Simulation summary

At the HISS level, monoclinic Pt7Mg3 (C2/m, monoclinic) shows a theoretical VBM–CBM gap of 0.00 eV.